Calculated properties

ordered Ta0.5Nb0.5C in P-6m2 by MACE-MPA-0 (machine-learned potential) → volume 11.7 Å³ per atom
SnPtS2Se2 in Pm by r2SCAN+rVV10 → mean electron mass 0.45 electron masses